First-principles data

- diamond (carbon), Au substitutional, uncharged, 3 unpaired e⁻: DFT (r2SCAN) isotropic on-site force constant of Au 41.2 eV/Å²
- 4H-SiC (P63mc), Au on C's site, 4H polytype, hexagonal (h) C site, charge +1: DFT-PBEsol (remark: from a small supercell, whose images affect the defect strongly) smallest eigenvalue of the on-site force-constant matrix of Au 15.2 eV/Å², Au self-force constant in the principal direction of intermediate stiffness 15.2 eV/Å², on-site force constant of Au along the stiffest direction 26.6 eV/Å²